Simulation summary

PBE predicts that a sheet of Hf2ZrS6 (R-3) (2 layers) has an E_vac − E_VBM of 6.34 eV.